When gaseous WH2F2⁺ (doublet, cation of: difluorodihydridotungsten) is calculated with ωB97X-D3(BJ), the distance from the tungsten centre to a ligand hydrogen atom is 1.666 Å, the distance from the tungsten centre to a ligand fluorine atom is 1.780 Å, the θ(F–W–F) is 139 °, the F–W–H valence angle is 105 ° and the θ(H–W–H) is 83 °.
When gaseous WH2F3⁺ (singlet, cation of: trifluorodihydridotungsten) is calculated with ωB97X-D3(BJ), the distance from the tungsten centre to a ligand hydrogen atom is 1.668 Å, the distance from the tungsten centre to a ligand fluorine atom is 1.785 Å, the smallest F–W–F bond angle is 103 °, the maximum F–W–F valence angle is 154 °, the θ$_{min}$(F–W–H) is 84 ° and the widest F–W–H angle is 119 °.
We ran PBE0-D3(BJ) on gaseous WHCl4 and found that its central-atom-to-ligand W-H distance is 1.673 Å, its r$_{min}$(W–Cl), centre to ligand is 2.211 Å, its upper end of the range of central W to ligand Cl distances is 2.272 Å, its intrinsic atomic orbital charge on the central W is 1.14 e and its Bader charge of the central W atom is 2.13 e.
We ran ωB97X-D3(BJ) on the gas-phase reaction WCl5 + SiH(OSiH3)3 → WHCl4 + SiCl(OSiH3)3 (second reactant: a molecular model of a hydride; surface modeled: silica) and found that its r(W–H) for the bond formed in the first product is 1.68 Å, its W-H Mayer BO (bond formed, product 1) is 0.93, its charge on W in the first product from Hirshfeld population analysis is 0.49 e, its d(Si–Cl) of the new bond in the second product is 2.06 Å, its Mayer bond order of the new Si-Cl bond in the second product is 1.12 and its Si Hirshfeld charge (reaction site, product 2) is 0.57 e.
We ran ωB97X-D3(BJ) on the gas-phase ligand-exchange reaction WOF$_4$ + Si$_2$H$_6$ → WH(O)F$_3$ + SiH$_3$SiH$_2$F and found that its r(W–H) for the bond formed in the first product is 1.71 Å, its W-H Mayer BO (bond formed, product 1) is 0.94, its charge on W in the first product from Hirshfeld population analysis is 0.90 e, its d(Si–F) of the new bond in the second product is 1.61 Å, its Mayer bond order of the new Si-F bond in the second product is 1.06 and its Si Hirshfeld charge (reaction site, product 2) is 0.33 e.